Computed values

Al₄AgNi₃(110) slab [P4/mmm, no. 123], 6.1-Å-thick slab
functional: r2SCAN+rVV10
work function Φ: 4.8 eV

Ir2NiCu2Al5 [Amm2], (010) surface, 4.2 Å film
functional: r2SCAN+rVV10
work function Φ: 4.9 eV

Pd₃NbMg₂(101) slab [P4/mmm, no. 123], 11.3-Å-thick slab
functional: DFT (r2SCAN)
work function Φ: 4.0 eV

Bi₂Ni₃Te₂(110) slab [C2/m, no. 12], 11.3-Å-thick slab
functional: DFT-PBEsol
work function Φ: 4.4 eV